C19H18FNO [P21] | r2SCAN meta-GGA | band gap Eg neglecting spin-orbit coupling (r2SCAN) 3.50 eV
Na3PO4 [Pmn21] | r2SCAN meta-GGA | band gap Eg neglecting spin-orbit coupling (r2SCAN) 4.62 eV